First-principles data

Calculations on InScC₃N₆ (Cm) with vdW-DF-cx (remark: doubtful) yield a hole effective mass mh* harmonically averaged over directions of 1.394 m_0.
Calculations on Ga₄SiC₄ (P6₃mc) (+0.75% biaxial strain in the (0001) plane) with DFT-r2SCAN yield a hole effective mass mh* harmonically averaged over directions of 0.472 m_0 and an average in-plane stress (σxx + σyy)/2 (tensile > 0) of 3.325 GPa.
Calculations on SnCdPb₆Te₈ (P2/m) with DFT-r2SCAN (remark: doubtful) yield a hole effective mass mh* harmonically averaged over directions of 0.095 m_0.
Calculations on Au₂Cs₃I (C2/m) (C2/m order) with DFT-r2SCAN (remark: doubtful) yield a hole effective mass mh* harmonically averaged over directions of 2.485 m_0.
With GLLB-SC, we obtain for HgCa₄Te₄S (Immm) a hole effective mass mh* harmonically averaged over directions of 0.382 m_0.
Calculations on C₂₆H₃₄N₄ (P1̄) with SCC-DFTB+LJ (tight binding) (remark: doubtful) yield a hole effective mass mh* harmonically averaged over directions of 5.957 m_0.
Calculations on Zn₂Ge₃O₈ (C2/m) with DFT (LDA) (remark: doubtful) yield a hole effective mass mh* harmonically averaged over directions of 1.603 m_0.
With DFT-r2SCAN, we obtain for SiGeO4 (Cmmm) a hole effective mass mh* harmonically averaged over directions of 1.290 m_0.
Calculations on LaAu2GaO4 (C2/m) with optPBE-vdW (remark: doubtful) yield a hole effective mass mh* harmonically averaged over directions of 0.724 m_0.
Calculations on CsRbK2Sr4Bi4 (I4mm) (+1.6% biaxial strain in the (001) plane, other dimensions held) with DFT-r2SCAN yield a hole effective mass mh* harmonically averaged over directions of 0.842 m_0, a median optical transition energy E_med of 3.254 eV, an elastic strain energy of 2.179 meV atom⁻¹ and an average in-plane stress (σxx + σyy)/2 (tensile > 0) of 0.485 GPa.
Calculations on NbF₅ (niobium(V) fluoride) (P4/n) (at 1.5 GPa) with vdW-DF (remark: doubtful) yield a hole effective mass mh* harmonically averaged over directions of 8.486 m_0.
With MS-B86bl, we obtain for Ca2SiS4 (P21/m) (on the lattice of Sr2SiS4) (remark: doubtful) a hole effective mass mh* harmonically averaged over directions of 1.122 m_0.
With rVV10, we obtain for HfTeHI (R3m) (+6.75% shear strain between [1-100] and [0001]) a hole effective mass mh* harmonically averaged over directions of 0.607 m_0, an elastic strain energy of 4.011 meV atom⁻¹ and a τ of 0.877 GPa.
With BLYP+D3, we obtain for In4Al3P5As2 (R3m) a hole effective mass mh* harmonically averaged over directions of 0.263 m_0.
With mBEEF, we obtain for scheelite-type barium tungsten oxide (remark: doubtful) a hole effective mass mh* harmonically averaged over directions of 3.434 m_0.
Calculations on K5CuAs2 (R-3m) with DFT (LDA) (remark: doubtful) yield a hole effective mass mh* harmonically averaged over directions of 1.218 m_0.
Calculations on zinc-blende beryllium monosulfide (+1% biaxial strain in the (001) plane) with DFT-r2SCAN yield a hole effective mass mh* harmonically averaged over directions of 0.511 m_0, an elastic strain energy of 1.494 meV atom⁻¹ and an average in-plane stress (σxx + σyy)/2 (tensile > 0) of 1.714 GPa.
Calculations on AlIn₅P₅Sb (Pmm2) (-2% uniaxial strain along [100]) with DFT-r2SCAN yield a hole effective mass mh* harmonically averaged over directions of 0.343 m_0, an elastic strain energy of 3.177 meV atom⁻¹ and a uniaxial tensile stress (negative in compression) of -1.941 GPa.
Calculations on P2TeO8 (C2/m) with r²SCAN+D3(BJ) (remark: doubtful) yield a hole effective mass mh* harmonically averaged over directions of 1.172 m_0.
Calculations on InGaP2 (P3m1) with AM05 yield a hole effective mass mh* harmonically averaged over directions of 0.195 m_0.
Calculations on YGaO3 (P4mm) (on the lattice of BiGaO3) with DFT (LDA) yield a hole effective mass mh* harmonically averaged over directions of 0.984 m_0.
Calculations on C₇H₆N₄Te₃ (P1̄) with AK13 yield a hole effective mass mh* harmonically averaged over directions of 2.426 m_0.
With rMS-RPBEl, we obtain for Sc₃Ra₂BaSi₃H₃ (R3) (remark: doubtful) a hole effective mass mh* harmonically averaged over directions of 1.414 m_0.
Calculations on InScS₂ (P6₃/mmc) (-1% biaxial strain in the (10-10) plane) with r²SCAN+rVV10+SOC yield a hole effective mass mh* harmonically averaged over directions of 0.276 m_0, an elastic strain energy of 1.670 meV atom⁻¹ and an average in-plane stress (σxx + σyy)/2 (tensile > 0) of -1.228 GPa.
With DFT-PBEsol, we obtain for K3SeO4F (I4/mcm) (+1.5% shear strain between [100] and [001]) (remark: doubtful) a hole effective mass mh* harmonically averaged over directions of 2.943 m_0.
With EV93, we obtain for TlMnBr3 (Pm-3m) a hole effective mass mh* harmonically averaged over directions of 0.887 m_0 and a largest single-site spin moment (m_max) of 4.358 μB.
With r²SCAN+D3(BJ), we obtain for C₁₃H₁₀N₄Se₅ (C2) (remark: doubtful) a hole effective mass mh* harmonically averaged over directions of 1.199 m_0.
With PBEsol+D3(BJ), we obtain for CdBeSiO₄ (I4̄) (on the lattice of BeCdGeO4) (remark: doubtful) a hole effective mass mh* harmonically averaged over directions of 3.792 m_0.
With DFT-PBEsol, we obtain for Au3NbS2Se2 (Cmm2) a hole effective mass mh* harmonically averaged over directions of 0.439 m_0, a G_Hill of 20.48 GPa, a VRH-averaged elastic modulus E of 52.42 GPa, a Poisson's ratio νH in the Hill approximation of 0.280 and a longitudinal sound velocity vl (polycrystalline) of 3.032 km/s.
With r²SCAN+D3(BJ), we obtain for C₆H₂B₂Cl₂S₄ (P1̄) (at 2 GPa) (remark: doubtful) a hole effective mass mh* harmonically averaged over directions of 0.816 m_0.
Calculations on Sc4SSeTe4 (Cm) with rVV10 yield a hole effective mass mh* harmonically averaged over directions of 0.280 m_0.
Calculations on beta-zinc pyrovanadate (C2/m) (+1.8% shear strain between [010] and [100]) with DFT-PBEsol (remark: doubtful: it relaxed to a cell whose proportions differ from the given one's by over 8%) yield a hole effective mass mh* harmonically averaged over directions of 2.441 m_0, an elastic strain energy of 0.277 meV atom⁻¹ and a τ of 0.394 GPa.